Simulation summary

formula & symmetry & functional & result \\
\hline
LaScGeO5 & C2/c & r²SCAN & mean Bader basin volume (La) 18.7 Å³; mean Bader basin volume (Sc) 8.4 Å³; mean Bader basin volume (Ge) 7.9 Å³; mean Bader basin volume (O) 14.6 Å³ \\
Nb6Mo5Ir & Immm & r²SCAN & mean Bader basin volume (Nb) 14.5 Å³; mean Bader basin volume (Mo) 17.9 Å³; mean Bader basin volume (Ir) 22.1 Å³ \\
ordered Mg0.75Hg0.25 & P63/mmc & r²SCAN & mean Bader basin volume (Mg) 8.7 Å³; mean Bader basin volume (Hg) 60.5 Å³ \\
RbGaSn2F8 & P-1 & r2SCAN+rVV10 & mean Bader basin volume (Rb) 25.4 Å³; mean Bader basin volume (Ga) 6.4 Å³; mean Bader basin volume (Sn) 22.9 Å³; mean Bader basin volume (F) 14.1 Å³ \\
Ba2Rh3IrSn4 & P-4m2 & r²SCAN & mean Bader basin volume (Ba) 25.0 Å³; mean Bader basin volume (Rh) 23.4 Å³; mean Bader basin volume (Ir) 25.3 Å³; mean Bader basin volume (Sn) 21.9 Å³ \\
NaY2TaO6 & R3 & r²SCAN & mean Bader basin volume (Na) 8.1 Å³; mean Bader basin volume (Y) 12.9 Å³; mean Bader basin volume (Ta) 9.2 Å³; mean Bader basin volume (O) 15.4 Å³ \\
TaNi9Ge2 & P4/mmm & r²SCAN & mean Bader basin volume (Ta) 12.1 Å³; mean Bader basin volume (Ni) 11.0 Å³; mean Bader basin volume (Ge) 12.7 Å³ \\
Cs3SbF8 & P63mc & r²SCAN & mean Bader basin volume (Cs) 35.1 Å³; mean Bader basin volume (Sb) 8.4 Å³; mean Bader basin volume (F) 16.0 Å³ \\
RuSn & Pm-3m & r²SCAN & mean Bader basin volume (Ru) 17.5 Å³; mean Bader basin volume (Sn) 15.5 Å³ \\
Ba2Pt3CuSb4 & P-4m2 & r²SCAN & mean Bader basin volume (Ba) 25.4 Å³; mean Bader basin volume (Pt) 25.6 Å³; mean Bader basin volume (Cu) 16.6 Å³; mean Bader basin volume (Sb) 24.4 Å³ \\
CrMnB & C2/c & r²SCAN & mean Bader basin volume (Cr) 9.6 Å³; mean Bader basin volume (Mn) 10.1 Å³; mean Bader basin volume (B) 8.7 Å³ \\
Ti2Ru3Ge & Cmmm & r²SCAN & mean Bader basin volume (Ti) 8.9 Å³; mean Bader basin volume (Ru) 17.8 Å³; mean Bader basin volume (Ge) 13.2 Å³ \\
La2CF & R-3m & r²SCAN & mean Bader basin volume (La) 22.9 Å³; mean Bader basin volume (C) 19.0 Å³; mean Bader basin volume (F) 13.7 Å³ \\
Y2PtZn & Amm2 & r²SCAN & mean Bader basin volume (Y) 16.8 Å³; mean Bader basin volume (Pt) 32.3 Å³; mean Bader basin volume (Zn) 24.7 Å³ \\
Na3Ca2TaO6 & C2/m & r²SCAN & mean Bader basin volume (Na) 8.4 Å³; mean Bader basin volume (Ca) 11.4 Å³; mean Bader basin volume (Ta) 9.2 Å³; mean Bader basin volume (O) 16.1 Å³ \\
Ca2NiFeO6 & C2/m & r2SCAN+U & mean Bader basin volume (Ca) 11.1 Å³; mean Bader basin volume (Ni) 7.0 Å³; mean Bader basin volume (Fe) 6.4 Å³; mean Bader basin volume (O) 11.4 Å³ \\
Li4NpO5 & I4/m & r2SCAN+U & mean Bader basin volume (Li) 3.0 Å³; mean Bader basin volume (Np) 13.7 Å³; mean Bader basin volume (O) 14.4 Å³ \\
Cs3SnBr7 & P4/mbm & r2SCAN+rVV10 & mean Bader basin volume (Cs) 40.6 Å³; mean Bader basin volume (Sn) 14.3 Å³; mean Bader basin volume (Br) 40.7 Å³ \\
Sc4TiSb5 & I4/mmm & r²SCAN & mean Bader basin volume (Sc) 12.1 Å³; mean Bader basin volume (Ti) 12.9 Å³; mean Bader basin volume (Sb) 37.1 Å³ \\
NbWPd6 & Pmm2 & r²SCAN & mean Bader basin volume (Nb) 12.7 Å³; mean Bader basin volume (W) 14.2 Å³; mean Bader basin volume (Pd) 15.6 Å³ \\
Li3La2AlSn4 & P-4m2 & r²SCAN & mean Bader basin volume (Li) 3.5 Å³; mean Bader basin volume (La) 25.7 Å³; mean Bader basin volume (Al) 15.8 Å³; mean Bader basin volume (Sn) 39.0 Å³ \\
Ba3Au4Zn2 & C2/m & r²SCAN & mean Bader basin volume (Ba) 27.3 Å³; mean Bader basin volume (Au) 32.0 Å³; mean Bader basin volume (Zn) 21.2 Å³ \\
Pd7AgAs2 & I4/mmm & r²SCAN & mean Bader basin volume (Pd) 16.8 Å³; mean Bader basin volume (Ag) 15.6 Å³; mean Bader basin volume (As) 14.4 Å³ \\
CaCu4Sb2 & R-3m & r²SCAN & mean Bader basin volume (Ca) 14.5 Å³; mean Bader basin volume (Cu) 13.5 Å³; mean Bader basin volume (Sb) 29.8 Å³ \\